First-principles data

formula & space group & theory & result \\
\hline
O$_3$RuSr & Cmcm & DFT-r2SCAN & density of states within about 0.2 eV of the Fermi level 0.487 states/eV per atom \\
Li2ClF & P4/mmm & DFT-PBE & shear modulus (Hill average) 26.51 GPa; Young's modulus (Hill average) 65.50 GPa; elastic constant C11 82.75 GPa; elastic constant C12 10.53 GPa; elastic constant C13 26.60 GPa \\